Computed values

## m-HfO2, Al–Sr defect pair (Al_Hf–Sr_Hf)
HSE results
remark: the host may rearrange around Al_Hf–Sr_Hf(0)
total spin moment for q = 0: 1 μB

## wurtzite GaN, C–Cd defect pair (C_N–Cd_Ga)
HSE results
remark: C_N–Cd_Ga(+4) may not be converged
total spin moment for q = +4: 0 μB

## baddeleyite (O2Zr), C–Ta defect pair (C_O–Ta_Zr)
HSE results
total spin moment for q = +5: 0 μB
total spin moment for q = -1: 0 μB

## quartz (O2Si) (space group P3_221), C–S defect pair (C_O–S_O)
HSE results
remark: C_O–S_O(-2) has rearranged away from the named sites
total spin moment for q = -2: 0 μB